Formula & System & Method & Remark & Result \\
\hline
a-InGaZnO$_4$ with OH coverage of 6.9 nm⁻² & surface O atom (bonded to H and Ga, and to Zr of the adsorbate; donating an H bond to O; 1.1 Å below the adsorbate-free surface's top heavy atom) beside intact adsorbed ZrCp(NMe2)3, areal coverage of 0.86 per square nanometer & r2SCAN on r2SCAN+rVV10 geometries & one small patch, and a learned potential made the glass; the surface is metastable, as it has a lower form; at best metastable, as a reacted form is lower & Q$_{Bader}$ of O (ground state) -1.36 e; Bader charge on core-ionised O, counting the hole's positive charge -0.91 e \\
Lu,Ta-codoped polar orthorhombic HfO$_2$ (Pca2₁) with 3.12% Lu and 3.12% Ta on the cation sites & fully relaxed, single Hf$_{30}$LuTaO$_{64}$ SQS & HSE06 on r2SCAN+rVV10 geometries & not checked against measurements & computed E$_{gap}$ (counting any defect levels) 5.4 eV \\
gaseous trimethoxy(methyl)silane (SiMe(OMe)3) & C atom (bonded to 3 H and O; one of 3 alike), isolated molecule & HSE06 ΔSCF on r2SCAN+rVV10 geometries & - & C 1s CEBE (vs. vacuum, calibrated to one measured line) 292.22 eV; C 1s binding energy shift relative to C bonded to 4 H in gas-phase CH$_4$ 1.38 eV \\
Ru5 cluster on Mo(110) & lowest total energy among the structures sampled, no cluster-surface reaction & RPBE & the same calculation in r2SCAN+rVV10 missed its lab check & E$_b$ = [n E$_{adatom}$/slab − E$_{cluster}$/slab − (n − 1) E$_{slab}$]/n 0.05 eV; ΔE for detaching one adatom to infinite separation on the surface 0.06 eV; formation energy per atom relative to the bulk metal 0.16 eV; binding energy per atom relative to free atoms (positive = bound) 5.82 eV; energy to split into supported clusters of 3 and 2 atoms 0.26 eV \\